Relaxed structures from a DFT study of V on Si's site at the C core of the 90° Shockley partial in SiC (F-43m)

They can include metastable forms and reference structures, such as a clean host or a free molecule. Learned potentials proposed many of the starting structures, and made any amorphous part.

The defect in the dipole's cell (C288Si287V, charge +1), relaxed in r2SCAN:
576
Lattice="15.0888 -15.1411 0.0158 16.9147 15.1411 -0.0209 0 0 12.3218" pbc="T T T"
Si 17.458 -12.286 0.012
Si 13.842 -9.773 0.009
C 8.445 -7.873 0.014
C 13.825 -7.879 0.006
Si 15.61 -7.253 0.006
C 15.646 -5.362 0.005
C 20.923 -5.389 0.005
Si 22.693 -4.806 0.019
Si 6.6 -4.692 0.011
Si 17.432 -4.736 0.003
C 22.742 -2.915 0.017
C 27.831 -2.905 0.015
C 6.523 -2.802 0.006
C 12.198 -2.821 0
C 17.542 -2.845 0.001
Si 2.872 -2.195 0.012
Si 14.036 -2.195 0.003
C 2.61 -0.308 0.033
C 14.3 -0.312 0.004
Si 0.807 0.323 0.006
Si 6.049 0.36 0.017
C 16.282 2.213 -0.001
C 27.268 2.173 0.002
Si 18.081 2.845 -0.006
Si 23.546 2.776 0.038
Si 29.053 2.84 -0.008
Si 12.825 2.899 0
C 18.155 4.734 0
C 23.552 4.693 0.019
C 12.868 4.765 0.005
Si 25.357 5.347 -0.001
Si 14.629 5.378 0.003
Si 19.95 5.357 0.003
C 9.339 7.239 -0.003
C 14.635 7.257 0.006
C 19.967 7.253 0.002
Si 11.103 7.847 0.019
Si 16.399 7.889 0
Si 21.755 7.891 0.005
C 11.077 9.714 0.046
C 16.36 9.776 -0.003
C 21.73 9.791 -0.004
Si 12.822 10.357 0.009
Si 18.125 10.41 -0.006
C 18.026 12.299 -0.013
Si 14.463 12.911 -0.012
Si 10.916 0.501 0.138
Si 24.5 -2.354 0.155
C 25.066 -0.521 0.543
Si 8.814 0.504 1.166
C 26.522 -0.485 1.338
C 9.411 -2.73 1.448
C 13.051 -12.93 1.547
C 14.739 -10.404 1.549
C 20.03 -10.37 1.531
Si 16.507 -9.772 1.548
C 11.135 -7.875 1.546
C 16.491 -7.885 1.545
C 21.774 -7.887 1.538
Si 18.261 -7.256 1.544
Si 12.935 -7.246 1.547
C 18.29 -5.373 1.544
C 7.55 -5.294 1.547
C 12.97 -5.347 1.547
Si 20.062 -4.768 1.546
Si 9.369 -4.657 1.508
Si 14.774 -4.727 1.546
C 20.146 -2.882 1.54
C 14.883 -2.834 1.548
Si 16.699 -2.203 1.539
Si 11.34 -2.149 1.527
C 22.223 -0.429 1.487
C 16.948 -0.317 1.527
Si 18.772 0.314 1.499
Si 30.169 0.318 1.515
C 3.259 2.228 1.534
C 13.65 2.221 1.541
C 18.968 2.2 1.527
C 8.449 2.317 1.466
Si 20.798 2.805 1.53
Si 26.302 2.776 1.541
Si 4.982 2.901 1.517
Si 10.201 2.945 1.525
Si 15.426 2.851 1.54
C 15.496 4.738 1.542
C 20.852 4.707 1.541
C 26.258 4.693 1.536
C 10.22 4.794 1.538
Si 6.696 5.396 1.508
Si 11.989 5.379 1.544
Si 17.275 5.37 1.54
C 17.29 7.26 1.541
C 22.669 7.253 1.547
Si 13.746 7.873 1.547
Si 19.07 7.892 1.54
C 13.709 9.753 1.55
C 19.039 9.788 1.536
Si 15.46 10.396 1.538
Si 20.819 10.432 1.535
C 15.363 12.284 1.526
Si 17.105 12.931 1.525
C 16.879 14.823 1.52
Si 14.817 -12.292 1.551
Si 11.144 -9.785 1.551
Si 23.544 -7.303 1.55
Si 7.546 -7.224 1.558
C 23.537 -5.451 1.559
Si 25.286 -4.85 1.623
C 3.822 -2.813 1.556
Si 21.917 -2.315 1.556
Si 26.947 -2.333 1.566
Si 5.608 -2.144 1.568
C 5.333 -0.258 1.614
C 11.76 -0.298 1.589
Si 3.478 0.343 1.564
Si 13.503 0.33 1.559
C 24.427 2.166 1.621
Si 22.655 5.334 1.562
C 11.987 7.244 1.556
C 25.248 -2.998 1.706
V 23.997 0.247 1.907
C 9.094 -0.276 2.894
Si 8.602 -2.102 3.021
C 19.573 -0.337 3.049
C 29.266 -0.332 3.012
Si 21.373 0.262 3.039
Si 27.401 0.281 2.987
Si 7.578 2.944 3.015
C 7.58 4.799 3.042
C 15.713 -12.926 3.09
Si 17.465 -12.287 3.093
C 12.053 -10.415 3.089
C 17.394 -10.403 3.087
Si 13.839 -9.777 3.088
Si 19.15 -9.764 3.081
C 8.444 -7.878 3.095
C 13.825 -7.884 3.086
C 19.13 -7.892 3.083
Si 15.61 -7.255 3.085
Si 20.893 -7.283 3.081
Si 10.24 -7.223 3.084
C 15.647 -5.365 3.084
C 20.9 -5.423 3.086
C 10.258 -5.298 3.071
Si 22.664 -4.862 3.096
Si 12.083 -4.7 3.087
Si 17.432 -4.737 3.084
Si 6.652 -4.634 3.093
C 22.667 -3.031 3.097
C 27.839 -2.899 3.104
C 12.167 -2.803 3.096
C 17.539 -2.847 3.08
C 6.645 -2.668 3.092
Si 2.864 -2.198 3.089
Si 14.027 -2.189 3.09
Si 19.327 -2.229 3.078
C 2.619 -0.307 3.088
C 14.303 -0.306 3.111
Si 0.82 0.324 3.071
Si 10.866 0.347 3.091
Si 16.109 0.325 3.084
C 21.673 2.147 3.09
C 11.016 2.237 3.06
C 16.29 2.213 3.077
C 27.243 2.174 3.061
C 5.822 2.35 3.069
Si 18.089 2.843 3.072
Si 29.04 2.829 3.062
Si 12.791 2.855 3.076
C 12.847 4.736 3.083
C 18.161 4.736 3.077
C 23.554 4.68 3.121
Si 25.36 5.34 3.085
Si 9.342 5.395 3.074
Si 14.618 5.364 3.082
Si 19.957 5.359 3.08
C 9.337 7.25 3.083
C 14.628 7.246 3.085
C 19.978 7.264 3.079
Si 11.105 7.843 3.102
Si 16.395 7.883 3.081
Si 21.771 7.907 3.083
C 11.087 9.699 3.128
C 16.357 9.772 3.077
C 21.762 9.83 3.075
Si 12.823 10.357 3.095
Si 18.122 10.407 3.074
C 18.021 12.296 3.065
Si 14.46 12.918 3.057
Si 6.013 0.499 3.216
Si 23.542 2.758 3.188
Si 24.347 -2.37 3.266
C 23.807 -0.542 3.811
Si 8.106 0.509 4.251
C 22.297 -0.511 4.442
C 8.439 2.319 4.55
C 13.037 -12.936 4.623
Si 14.81 -12.298 4.629
C 14.735 -10.408 4.629
C 20.029 -10.366 4.631
Si 11.153 -9.774 4.63
Si 16.505 -9.775 4.628
C 11.141 -7.869 4.623
C 16.488 -7.888 4.626
C 21.777 -7.884 4.622
Si 18.258 -7.258 4.623
Si 23.546 -7.291 4.639
Si 7.545 -7.227 4.636
Si 12.937 -7.245 4.625
C 18.286 -5.378 4.625
C 23.543 -5.434 4.646
C 7.549 -5.299 4.632
C 12.973 -5.35 4.622
Si 20.058 -4.774 4.625
Si 9.365 -4.66 4.623
Si 14.776 -4.729 4.624
C 20.132 -2.897 4.624
C 3.804 -2.832 4.623
C 14.888 -2.84 4.623
C 9.403 -2.733 4.62
Si 21.899 -2.345 4.625
Si 26.958 -2.274 4.637
Si 16.7 -2.205 4.621
Si 5.573 -2.145 4.628
C 26.727 -0.379 4.556
C 16.95 -0.319 4.617
Si 3.416 0.334 4.647
Si 13.44 0.341 4.647
Si 18.751 0.315 4.6
Si 30.151 0.313 4.574
C 3.252 2.228 4.623
C 13.639 2.222 4.62
C 18.956 2.203 4.613
Si 15.424 2.848 4.616
Si 20.778 2.818 4.621
Si 26.342 2.815 4.64
Si 4.978 2.907 4.62
Si 10.195 2.899 4.598
C 15.494 4.736 4.621
C 20.844 4.716 4.623
C 26.281 4.715 4.621
C 10.216 4.765 4.609
Si 22.649 5.342 4.647
Si 6.698 5.395 4.594
Si 11.983 5.369 4.626
Si 17.274 5.366 4.618
C 11.986 7.236 4.638
C 17.289 7.256 4.619
C 22.666 7.258 4.627
Si 13.746 7.867 4.627
Si 19.069 7.887 4.619
C 13.712 9.743 4.628
C 19.035 9.78 4.613
Si 15.46 10.396 4.616
Si 20.813 10.422 4.613
C 15.363 12.288 4.603
Si 17.107 12.932 4.602
C 16.883 14.825 4.584
Si 25.299 -4.834 4.684
C 25.277 -2.977 4.739
Si 11.297 -2.152 4.651
C 5.16 -0.283 4.682
C 11.579 -0.268 4.694
C 24.559 2.14 4.742
Si 24.993 0.258 4.982
C 7.824 -0.284 5.962
Si 8.319 -2.137 6.093
C 19.631 -0.34 6.106
C 29.358 -0.338 6.129
Si 21.497 0.255 6.069
Si 27.569 0.266 6.09
C 21.69 2.153 6.138
C 5.873 2.255 6.145
Si 7.588 2.931 6.102
C 7.579 4.787 6.128
Si 9.344 5.383 6.148
C 18.026 12.299 6.146
Si 14.469 12.908 6.146
C 15.707 -12.926 6.171
Si 17.458 -12.286 6.173
C 12.054 -10.412 6.171
C 17.394 -10.398 6.169
Si 13.839 -9.775 6.171
Si 19.148 -9.746 6.163
C 8.443 -7.878 6.176
C 13.824 -7.881 6.167
C 19.137 -7.872 6.164
Si 15.609 -7.254 6.167
Si 20.906 -7.26 6.162
Si 10.242 -7.236 6.164
C 15.645 -5.363 6.166
C 20.927 -5.385 6.167
C 10.273 -5.325 6.151
Si 22.699 -4.795 6.186
Si 6.6 -4.692 6.171
Si 12.091 -4.713 6.162
Si 17.431 -4.736 6.165
C 22.754 -2.907 6.188
C 27.842 -2.916 6.171
C 6.523 -2.803 6.167
C 12.197 -2.822 6.161
C 17.538 -2.846 6.162
Si 2.872 -2.195 6.172
Si 14.035 -2.196 6.163
Si 19.332 -2.224 6.156
C 2.611 -0.309 6.194
C 14.3 -0.313 6.163
Si 0.808 0.322 6.166
Si 16.098 0.323 6.151
Si 6.048 0.36 6.178
C 16.282 2.212 6.157
C 27.267 2.16 6.166
C 11.073 2.346 6.153
Si 18.081 2.843 6.154
Si 23.54 2.761 6.227
Si 29.046 2.835 6.156
Si 12.825 2.898 6.16
C 18.155 4.733 6.16
C 23.55 4.683 6.186
C 12.868 4.765 6.166
Si 25.352 5.338 6.165
Si 14.629 5.378 6.163
Si 19.95 5.355 6.163
C 9.34 7.239 6.158
C 14.635 7.256 6.167
C 19.967 7.253 6.161
Si 11.103 7.848 6.18
Si 16.399 7.889 6.16
Si 21.755 7.89 6.165
C 11.08 9.713 6.208
C 16.36 9.776 6.157
C 21.73 9.79 6.156
Si 12.826 10.354 6.168
Si 18.125 10.41 6.154
Si 24.522 -2.327 6.332
Si 10.917 0.5 6.299
C 25.061 -0.503 6.781
Si 8.815 0.504 7.327
C 26.589 -0.493 7.484
C 9.411 -2.731 7.609
C 8.45 2.317 7.627
C 13.052 -12.933 7.708
Si 14.816 -12.293 7.712
C 14.738 -10.405 7.71
C 20.03 -10.369 7.691
Si 11.133 -9.798 7.712
Si 16.507 -9.772 7.708
C 11.131 -7.883 7.707
C 16.491 -7.885 7.706
C 21.776 -7.885 7.699
Si 12.931 -7.251 7.708
Si 18.261 -7.253 7.705
Si 23.546 -7.3 7.711
Si 7.545 -7.225 7.718
C 23.542 -5.45 7.72
C 12.967 -5.351 7.708
C 18.292 -5.371 7.704
C 7.55 -5.295 7.707
Si 20.065 -4.758 7.706
Si 9.368 -4.657 7.669
Si 14.772 -4.729 7.707
C 20.148 -2.872 7.701
C 3.821 -2.813 7.716
C 14.88 -2.836 7.709
Si 21.92 -2.278 7.715
Si 26.965 -2.331 7.719
Si 16.695 -2.205 7.701
Si 5.608 -2.144 7.729
Si 11.34 -2.15 7.688
C 22.169 -0.386 7.656
C 16.938 -0.318 7.688
Si 3.477 0.343 7.726
Si 13.505 0.329 7.72
Si 18.757 0.311 7.662
Si 30.174 0.314 7.675
C 3.259 2.228 7.695
C 13.651 2.22 7.702
C 18.962 2.199 7.689
Si 26.27 2.734 7.711
Si 20.792 2.807 7.693
Si 4.982 2.901 7.678
Si 10.201 2.945 7.686
Si 15.427 2.85 7.701
C 15.497 4.738 7.703
C 20.847 4.71 7.702
C 26.244 4.67 7.698
C 10.22 4.794 7.699
Si 22.653 5.335 7.724
Si 6.697 5.397 7.668
Si 11.989 5.379 7.705
Si 17.275 5.369 7.701
C 11.988 7.243 7.717
C 17.29 7.26 7.702
C 22.667 7.255 7.708
Si 13.747 7.873 7.709
Si 19.07 7.892 7.7
C 13.711 9.751 7.711
C 19.038 9.788 7.697
Si 15.461 10.396 7.699
Si 20.819 10.432 7.695
C 15.366 12.282 7.687
Si 17.107 12.931 7.686
C 16.883 14.822 7.681
Si 25.29 -4.844 7.785
C 5.332 -0.258 7.775
C 11.761 -0.298 7.75
C 24.382 2.108 7.813
C 25.263 -2.998 7.873
Si 23.913 0.235 8.025
C 9.094 -0.276 9.055
Si 27.407 0.271 9.122
C 12.052 -10.418 9.249
C 17.395 -10.403 9.248
Si 13.837 -9.779 9.248
Si 19.15 -9.764 9.242
C 13.824 -7.885 9.247
C 19.131 -7.89 9.244
Si 15.609 -7.256 9.246
Si 20.894 -7.28 9.241
Si 10.238 -7.225 9.244
C 15.646 -5.366 9.245
C 20.902 -5.421 9.245
C 10.258 -5.299 9.231
Si 12.082 -4.701 9.248
Si 17.43 -4.737 9.244
C 22.674 -3.025 9.248
C 17.535 -2.848 9.241
Si 19.322 -2.226 9.237
Si 8.602 -2.102 9.182
C 19.549 -0.336 9.218
C 29.274 -0.334 9.175
Si 0.818 0.323 9.235
Si 16.108 0.324 9.249
Si 21.338 0.269 9.18
C 11.017 2.237 9.221
C 16.288 2.212 9.24
C 27.245 2.168 9.223
C 5.822 2.35 9.229
Si 18.087 2.842 9.234
Si 29.036 2.825 9.22
Si 7.578 2.944 9.175
Si 12.791 2.854 9.237
C 12.847 4.735 9.244
C 18.16 4.736 9.239
C 7.58 4.799 9.203
Si 25.353 5.336 9.244
Si 9.343 5.395 9.234
Si 14.618 5.364 9.243
Si 19.956 5.361 9.242
C 9.338 7.249 9.243
C 14.628 7.246 9.247
C 19.977 7.265 9.24
Si 16.395 7.883 9.242
Si 21.77 7.91 9.243
C 16.356 9.772 9.239
C 21.761 9.831 9.236
Si 18.122 10.407 9.236
C 18.02 12.297 9.228
Si 14.463 12.918 9.22
C 15.713 -12.926 9.251
Si 17.465 -12.287 9.254
C 8.443 -7.88 9.255
Si 22.666 -4.854 9.251
Si 6.652 -4.633 9.254
C 27.844 -2.901 9.268
C 12.167 -2.803 9.257
C 6.645 -2.668 9.253
Si 2.864 -2.198 9.251
Si 14.026 -2.19 9.252
C 2.618 -0.307 9.25
C 14.302 -0.307 9.274
Si 10.867 0.347 9.252
C 21.659 2.156 9.256
Si 23.528 2.767 9.334
C 23.546 4.686 9.285
Si 11.106 7.843 9.263
C 11.089 9.698 9.29
Si 12.825 10.357 9.257
Si 24.353 -2.355 9.417
Si 6.013 0.499 9.377
C 23.84 -0.52 9.874
Si 8.106 0.509 10.412
C 22.312 -0.508 10.562
C 26.732 -0.372 10.711
Si 30.144 0.313 10.737
C 8.439 2.319 10.71
C 13.036 -12.935 10.784
Si 14.81 -12.299 10.789
C 14.735 -10.409 10.789
C 20.029 -10.366 10.791
Si 11.154 -9.773 10.788
Si 16.505 -9.775 10.788
C 11.141 -7.868 10.783
C 16.488 -7.888 10.787
C 21.777 -7.884 10.781
Si 18.258 -7.258 10.783
Si 23.546 -7.291 10.798
Si 7.544 -7.225 10.795
Si 12.938 -7.244 10.785
C 18.286 -5.378 10.785
C 23.542 -5.434 10.804
C 7.549 -5.297 10.793
C 12.973 -5.349 10.783
Si 20.057 -4.774 10.782
Si 25.298 -4.834 10.842
Si 9.366 -4.659 10.783
Si 14.777 -4.728 10.785
C 20.134 -2.896 10.78
C 3.804 -2.831 10.785
C 14.888 -2.839 10.785
C 9.403 -2.732 10.78
Si 21.9 -2.338 10.765
Si 26.955 -2.271 10.794
Si 11.297 -2.152 10.812
Si 16.7 -2.205 10.783
Si 5.573 -2.144 10.79
C 5.16 -0.283 10.844
C 16.949 -0.319 10.786
Si 3.416 0.334 10.809
Si 13.439 0.341 10.809
Si 18.751 0.316 10.766
C 3.252 2.228 10.784
C 13.639 2.222 10.782
C 18.953 2.205 10.779
Si 15.424 2.848 10.779
Si 20.774 2.822 10.778
Si 26.345 2.821 10.79
Si 4.978 2.907 10.781
Si 10.195 2.899 10.759
C 15.494 4.736 10.782
C 20.842 4.721 10.787
C 26.281 4.718 10.78
C 10.216 4.766 10.77
Si 6.698 5.395 10.754
Si 11.984 5.368 10.787
Si 17.274 5.367 10.78
Si 22.646 5.35 10.802
C 11.986 7.235 10.799
C 17.289 7.257 10.781
C 22.664 7.264 10.788
Si 13.746 7.868 10.789
Si 19.069 7.888 10.78
C 13.711 9.746 10.792
C 19.035 9.781 10.775
Si 15.459 10.398 10.779
Si 20.813 10.423 10.775
C 15.361 12.29 10.768
Si 17.105 12.932 10.766
C 16.878 14.825 10.75
C 25.271 -2.975 10.894
C 11.579 -0.268 10.856
C 24.562 2.146 10.887
Si 24.986 0.273 11.057
C 7.824 -0.284 12.123
Si 21.539 0.26 12.194
C 15.707 -12.926 12.332
C 12.057 -10.407 12.331
C 17.394 -10.399 12.329
Si 19.147 -9.747 12.324
C 19.135 -7.873 12.324
Si 20.904 -7.264 12.322
Si 10.245 -7.232 12.324
C 10.274 -5.323 12.311
Si 12.093 -4.711 12.323
Si 19.339 -2.227 12.313
Si 8.319 -2.136 12.254
C 19.657 -0.34 12.27
C 29.336 -0.334 12.299
Si 16.098 0.325 12.315
Si 27.548 0.285 12.251
C 21.701 2.155 12.296
C 5.873 2.255 12.306
C 11.073 2.346 12.314
Si 7.588 2.931 12.263
C 7.579 4.787 12.289
Si 9.344 5.383 12.309
